Computed values

Al-terminated L12 Al3Sc(100) with 15.7 O atoms per nm², deposited at random and annealed, mean of 2 samples, 134 Å² surface cell by PBEsol + Boltzmann transport (remark: the same calculation in r2SCAN missed its lab check on pure metals) → 1 - p (0 for a specular surface) 0.599, resistivity increase due to surface scattering times film thickness, per surface, for thick films 15.94 μΩ cm nm
single O atom adsorbed on the bcc W(110) surface in each periodic cell, 114 Å² surface cell by r2SCAN + Boltzmann transport (remark: this method missed its lab check) → 1 - p (0 for a specular surface) 0.231, excess resistivity × film thickness per surface, thick-film limit, mean over current directions 3.37 μΩ cm nm, surface-scattering contribution to the resistivity–thickness product per surface, thick-film limit, current along [001] 3.93 μΩ cm nm, surface-scattering contribution to the resistivity–thickness product per surface, thick-film limit, current along [1-10] 2.80 μΩ cm nm, non-specular (diffuse) scattering cross section per defect 21.7 Å², defect-induced increase in the resistivity-thickness product, scaled to a defect density of 1 nm⁻² 3.15 μΩ cm nm
fcc Cu(100) surface with one O adatom per surface cell, 102 Å² surface cell by r2SCAN + Boltzmann transport (remark: this method missed its lab check) → 1 - p (0 for a specular surface) 0.374, resistivity increase due to surface scattering times film thickness, per surface, for thick films 4.27 μΩ cm nm, non-specular (diffuse) scattering cross section per defect 37.6 Å², defect-induced increase in the resistivity-thickness product, scaled to a defect density of 1 nm⁻² 4.29 μΩ cm nm
D022 Al3Ti(112) with a flat, clean surface, primitive surface cell by LAK + Boltzmann transport (remark: the same calculation in r2SCAN missed its lab check on pure metals) → 1 - p (0 for a specular surface) 0.690, excess resistivity × film thickness per surface, thick-film limit, mean over current directions 17.44 μΩ cm nm, surface-scattering contribution to the resistivity–thickness product per surface, thick-film limit, current along [11-1] 18.08 μΩ cm nm, surface-scattering contribution to the resistivity–thickness product per surface, thick-film limit, current along [1-10] 16.74 μΩ cm nm, complement of the specularity parameter, 1 - p, before structural relaxation (0 for specular scattering) 0.671, thickness-normalized surface resistivity contribution, Δρ·t per surface, thick film, hypothetical perfectly diffuse surface 25.27 μΩ cm nm
MnP-structured PtSi(010) dosed with 15.0 O atoms per nm² at random positions and annealed, mean of 2 samples, 134 Å² surface cell by r2SCAN + Boltzmann transport (remark: this method missed its lab check on pure metals) → 1 - p (0 for a specular surface) 0.769, excess resistivity × film thickness per surface, thick-film limit, mean over current directions 22.40 μΩ cm nm, surface-scattering contribution to the resistivity–thickness product per surface, thick-film limit, current along [100] 20.81 μΩ cm nm, surface-scattering contribution to the resistivity–thickness product per surface, thick-film limit, current along [001] 24.00 μΩ cm nm
hcp Ru(10-11) with a flat, clean surface, cut with its top layer 0.34 Å above the next, primitive surface cell by PBEsol + Boltzmann transport (remark: the same calculation in r2SCAN missed its lab check) → 1 - p (0 for a specular surface) 0.517, excess resistivity × film thickness per surface, thick-film limit, mean over current directions 4.68 μΩ cm nm, surface-scattering contribution to the resistivity–thickness product per surface, thick-film limit, current along [1-210] 4.02 μΩ cm nm, surface-scattering contribution to the resistivity–thickness product per surface, thick-film limit, current along [10-1-2] 5.34 μΩ cm nm, complement of the specularity parameter, 1 - p, before structural relaxation (0 for specular scattering) 0.519, thickness-normalized surface resistivity contribution, Δρ·t per surface, thick film, hypothetical perfectly diffuse surface 9.05 μΩ cm nm
(111)-oriented cubic L12 Al3Zr at a coverage of one oxygen adatom per cell, 116 Å² surface cell by r2SCAN + Boltzmann transport (remark: this method missed its lab check on pure metals; a wider cell would probably scatter more) → 1 - p (0 for a specular surface) 0.531, resistivity increase due to surface scattering times film thickness, per surface, for thick films 9.33 μΩ cm nm, non-specular (diffuse) scattering cross section per defect 4.6 Å², defect-induced increase in the resistivity-thickness product, scaled to a defect density of 1 nm⁻² 0.80 μΩ cm nm
CsCl-type NiAl(110) roughened by a compact island of about half a monolayer of its own atoms, 93 Å² surface cell by LAK + Boltzmann transport (remark: the same calculation in r2SCAN missed its lab check on pure metals) → 1 - p (0 for a specular surface) 0.786, excess resistivity × film thickness per surface, thick-film limit, mean over current directions 10.93 μΩ cm nm, surface-scattering contribution to the resistivity–thickness product per surface, thick-film limit, current along [001] 8.40 μΩ cm nm, surface-scattering contribution to the resistivity–thickness product per surface, thick-film limit, current along [1-10] 13.47 μΩ cm nm